DFT results

We ran PET-MAD-S 1.6 (machine-learned potential) on SnPtS2TeSe [Pm] (remark: doubtful: it includes the strain energy of another functional's geometry) and found that its enthalpy of mixing ΔH_mix from the P3m1 end members SnPtS2Se2 and SnPtS2Te2 is 4.809 meV atom⁻¹.